PET-MAD-S 1.6 (machine-learned potential) gives AlAs2Ga3P2 (space group Cmm2) a ΔH_mix relative to AlGa3P4 (P-43m) and AlGa3As4 (P-43m) of 8.861 meV per atom.